Calculated properties

the reaction CuCl* → Cu* + Cl* on Al-terminated θ-CuAl2(001) precovered with 19.2 H per nm² (simulation cell of 1.46 nm² in the surface plane) was studied in harmonic transition-state theory on optB88-vdW//rev-vdW-DF2 (remark: the same calculation in rev-vdW-DF2 missed its lab check on clean surfaces' barriers; the barrier may be too high, as the path starts above the reactants' lowest state; the saddle has no imaginary mode on a rigid slab; the surface itself rearranges; the layer rearranges into a higher form than its reference, and a lower one may exist; the saddle is mainly another motion than the bond's breaking), where its log10 of the forward rate constant in s⁻¹ at 200 °C equals 5.6, its log10 of the forward rate constant in s⁻¹ at 300 °C equals 6.7, its log10 of the forward rate constant in s⁻¹ at 400 °C equals 7.6 and its log₁₀ of the reaction probability per gas-surface collision at 300 °C, without blocking by the layer equals 0.0. the surface reaction CH3CH(CH3)OH_ads → CH3CH(CH3)O_ads + H_ads on Mo(110) with 3.6 × 10¹⁴ cm⁻² of preadsorbed PF3 (simulation cell of 1.12 nm² in the surface plane) was studied in harmonic transition-state theory on r2SCAN+rVV10//rev-vdW-DF2 (remark: the same calculation in rev-vdW-DF2 missed its lab check on clean surfaces' barriers; may be too fast, as any rise to the separated fragments isn't counted), where its log10 of the forward rate constant in s⁻¹ at 200 °C equals 10.9, its log10 of the forward rate constant in s⁻¹ at 300 °C equals 11.3 and its log10 of the forward rate constant in s⁻¹ at 400 °C equals 11.5. Ir(CH2CHCH2)(CO)3(a) → Ir(CH2CHCH2)(CO)2(a) + CO(a) on Ir(211) precovered with 2.2 × 10¹⁴ CH2CHCH2/cm² (simulation cell of 1.82 nm² in the surface plane) was studied in harmonic transition-state theory on RPBE//rev-vdW-DF2 (remark: it may split as it lands; may be too fast, as any rise to the separated fragments isn't counted), where its log10 of the forward rate constant in s⁻¹ at 200 °C equals 4.2, its log10 of the forward rate constant in s⁻¹ at 300 °C equals 5.4 and its log10 of the forward rate constant in s⁻¹ at 400 °C equals 6.3. the reaction TiCp2* → Ti(Cp)* + (Cp)* on Si-terminated C49-TiSi2(021) (axes a < c < b) was studied in harmonic transition-state theory on rev-vdW-DF2 (remark: this method missed its lab check on barriers; the surface itself rearranges), where its log10 of the forward rate constant in s⁻¹ at 200 °C equals 5.9, its log10 of the forward rate constant in s⁻¹ at 300 °C equals 7.3 and its log10 of the forward rate constant in s⁻¹ at 400 °C equals 8.3. the reaction Ru(PhEt)(chd)* + O* → Ru(chd)* + cyclo[C(CH2CH3)CH(O)CHCHCHCH]* on Ru(10-11) (PhEt: ethylbenzene, chd: 1,3-cyclohexadiene) was studied in harmonic transition-state theory on RPBE//rev-vdW-DF2 (remark: an adsorbed state has a lower form, perhaps behind a barrier; a lower path, on which other bonds change too, may exist; only an estimate, as no saddle converged), where its log10 of the forward reaction rate per site in s⁻¹ at unit coverages and 200 °C equals -1.8, its log10 of the forward reaction rate per site in s⁻¹ at unit coverages and 300 °C equals 0.9 and its log10 of the forward reaction rate per site in s⁻¹ at unit coverages and 400 °C equals 2.8. the reaction Ni(dmap)2* → Ni(dmap)* + dmap* on Ni/Si-terminated NiSi(111) precovered with 2.6 N(CH3)2 per nm² (1.54 nm² cell, dmap: 1-dimethylamino-2-propoxide) was studied in harmonic transition-state theory on RPBE//rev-vdW-DF2 (remark: the layer rearranges into a higher form than its reference, and a lower one may exist; may be too fast, as any rise to the separated fragments isn't counted; the reactant is unbound in this method, so this means little), where its log10 of the forward rate constant in s⁻¹ at 200 °C equals 11.5, its log10 of the forward rate constant in s⁻¹ at 300 °C equals 11.7 and its log10 of the forward rate constant in s⁻¹ at 400 °C equals 11.8. Within harmonic transition-state theory on rev-vdW-DF2, the reaction CH3O* → HCHO* + H* on N-terminated ε-TaN(10-11) (remark: this method missed its lab check on barriers) is found to have a log10 of the forward rate constant in s⁻¹ at 200 °C of 1.2, a log10 of the forward rate constant in s⁻¹ at 300 °C of 3.2, a log10 of the forward rate constant in s⁻¹ at 400 °C of 4.6 and a log10 of the reverse rate constant in s⁻¹ at 300 °C, per site at unit coverages of -2.9. the reaction RhCp(CO)2* → RhCp(CO)* + CO* on Rh(211) precovered with 7.9 O per nm² (simulation cell of 1.78 nm² in the surface plane) was studied in harmonic transition-state theory on optB88-vdW//rev-vdW-DF2 (remark: the same calculation in rev-vdW-DF2 missed its lab check on clean surfaces' barriers; the layer rearranges into a higher form than its reference, and a lower one may exist; an adsorbate's ring lies on the surface, and has nearly left its metal; the barrier may be too high, as the path starts above the reactants' lowest state; may be too fast, as any rise to the separated fragments isn't counted), where its log10 of the forward rate constant in s⁻¹ at 200 °C equals 6.8, its log10 of the forward rate constant in s⁻¹ at 300 °C equals 7.9 and its log10 of the forward rate constant in s⁻¹ at 400 °C equals 8.7. Within harmonic transition-state theory on r2SCAN+rVV10//rev-vdW-DF2, IrCl(CO)3_ads → IrCl(CO)2_ads + CO_ads on the Al/Ir-terminated (110) face of IrAl (areal density of preadsorbed Ir = 15.6 nm⁻²) (simulation cell of 1.02 nm² in the surface plane) (remark: the same calculation in rev-vdW-DF2 missed its lab check on clean surfaces' barriers; it may split as it lands; the barrier may be far too high, as the path may not begin at the reactant's lowest pose; may be too fast, as any rise to the separated fragments isn't counted) is found to have a log10 of the forward rate constant in s⁻¹ at 200 °C of 4.9, a log10 of the forward rate constant in s⁻¹ at 300 °C of 6.3 and a log10 of the forward rate constant in s⁻¹ at 400 °C of 7.3. the reaction CHNC* → CH* + CN* on Co/Si-terminated CoSi2(110) was studied in harmonic transition-state theory on optB88-vdW//rev-vdW-DF2 (remark: the same calculation in rev-vdW-DF2 missed its lab check on barriers), where its log10 of the forward rate constant in s⁻¹ at 200 °C equals 2.6, its log10 of the forward rate constant in s⁻¹ at 300 °C equals 4.6, its log10 of the forward rate constant in s⁻¹ at 400 °C equals 5.9 and its log10 of the reverse rate constant in s⁻¹ at 300 °C, per site at unit coverages equals 2.8. CH2CHCHCH2* dissociation to CH2CHCHCH* + H* on the HfN(100) surface exposing both Hf and N was studied in harmonic transition-state theory on r2SCAN+rVV10//rev-vdW-DF2 (remark: the same calculation in rev-vdW-DF2 missed its lab check on barriers), where its log10 of the forward rate constant in s⁻¹ at 200 °C equals -4.3, its log10 of the forward rate constant in s⁻¹ at 300 °C equals -1.2, its log10 of the forward rate constant in s⁻¹ at 400 °C equals 0.9, its log10 of the reverse rate constant in s⁻¹ at 300 °C, per site at unit coverages equals 2.9 and its log10 of the reactive sticking probability at 300 °C equals 0.0. the reaction Ti(CH3)Cl3* → Ti(CH3)Cl2* + Cl* on Al-terminated Al3Ti(110) precovered with 3.6 CH3CH(CH2)CH3 per nm² (1.4 nm² cell) was studied in harmonic transition-state theory on optB88-vdW//rev-vdW-DF2 (remark: the same calculation in rev-vdW-DF2 missed its lab check on clean surfaces' barriers; the barrier may be too high, as the path starts above the reactants' lowest state; DFT didn't follow the whole path; may be too fast, as any rise to the separated fragments isn't counted), where its log10 of the forward rate constant in s⁻¹ at 200 °C equals 0.0, its log10 of the forward rate constant in s⁻¹ at 300 °C equals 2.0, its log10 of the forward rate constant in s⁻¹ at 400 °C equals 3.4 and its log₁₀ of the reaction probability per gas-surface collision at 300 °C, without blocking by the layer equals -7.9.